MACE-MPA-0+D3(BJ) (machine-learned potential) predicts that the (11-20) surface of RbScTe2 [P63/mmc] (6.4 Å film) has a surface energy of 0.60 J/m².
DFT (PBEsol) predicts that the (010) surface plane of alpha-PbO2-type MgF$_{2}$ (film thickness 8.3 Å) has a surface energy of 0.77 J/m².
DFT (PBEsol) gives the (10$\bar{1}$0) surface plane of hexagonal Hf$_{3}$Ti$_{2}$In$_{3}$ [#193] (film thickness 14.2 Å) a surface energy of 1.75 J/m².
DFT (PBEsol) predicts that the (10-10) surface of YbMgSn [P-62m] (13.0 Å film) has a surface energy of 1.07 J/m².